First-principles data

| Crystal | Symmetry | Case | Method | Theoretical lowest direct bandgap [eV] |
|---|---|---|---|---|
| trigonal SrCa2Sb2 | P-3m1 | cell parameters taken from SrCa2As2 | HSE06 hybrid DFT | 2.308 |